First-principles data

| Formula | Space group | Case | Theory | Density of states within about 0.2 eV of the Fermi energy [states/eV per atom] | Energy relative to the unstrained structure [meV/atom] | Uniaxial tensile stress (negative in compression) [GPa] |
|---|---|---|---|---|---|---|
| orthorhombic Bi1 Co1 La4 Sb1 | Amm2 | under uniaxial strain of -1.5% in the [100] direction | DFT-r2SCAN | 0.661 | 2.026 | -1.518 |